Calculated properties

compound  case  functional  remark  result
AB-type thermal ALD process for NiSi on Ni/Si-terminated NiSi(111) (A = Ni(EtCp)2, B = SiH3CH3)  doses: 10 Pa for 2 s then 100 Pa for 10 s, with 5 s purges  a mean-field microkinetic model on rev-vdW-DF2 (worse than guessing on published processes)  this model missed its lab check; growth from the precursor alone may be false; the model has no sink for the precursor's carbon, so any that stays limits growth; no growth of NiSi, with solid C favoured; that may be false, as this functional puts deposition too far uphill  net Ni gain per ALD cycle at a substrate temperature of 100 °C 0.0064 atoms/nm²; net Si gain per ALD cycle at a substrate temperature of 100 °C 0.00 atoms/nm²; net Ni gain per ALD cycle at a substrate temperature of 200 °C 0.080 atoms/nm²; net Si gain per ALD cycle at a substrate temperature of 200 °C 0.040 atoms/nm²; net Ni gain per ALD cycle at a substrate temperature of 300 °C 0.00 atoms/nm²; net Si gain per ALD cycle at a substrate temperature of 300 °C 0.019 atoms/nm²
amorphous In-Zn oxide (In:Zn = 1:3)  Zn atom (bonded to 5 O; to 4 O without the defect; 2.90 Å from the defect) at interstitial H (charge -1; as a hydroxyl; nearest metals In at 2.6 Å, Zn at 2.7 Å, In at 2.7 Å, Zn at 2.9 Å and Zn at 2.9 Å)  DFT (r2SCAN)  such values missed their lab check; a learned potential made the glass; it may ionize in a larger cell; metals trap two of the electrons, and in HSE06 such forms are almost never as stable as charge +1; includes a lasting rearrangement of the glass; the sign means little, as η is near 1  zinc-67 quadrupolar coupling C_Q 27.1 MHz; EFG asymmetry parameter η 0.97
a-In-Zn-O (cation ratio In:Zn = 1:2)  Zn atom (bonded to 4 O; 2.97 Å from the defect) at interstitial H (charge +1; as a hydroxyl; nearest metals Zn at 2.4 Å, Zn at 2.5 Å, In at 2.7 Å, In at 2.7 Å and Zn at 3.0 Å)  HSE06 on r2SCAN geometries  such values missed their lab check; a learned potential made the glass; the sign means little, as η is near 1  zinc-67 quadrupolar coupling C_Q -22.7 MHz
clean (111) surface of Cu2O  intact adsorbed HCOOH, θ = 0.81 nm⁻²  r2SCAN on r2SCAN+rVV10 geometries  another termination may be more stable; the surface is metastable, as it has a lower form; partly dissociated, with a bond stretched by over 18%; includes a rearrangement of the slab  adsorption-induced vacuum level shift ΔE_vac (relative to the surface without adsorbate) -0.34 eV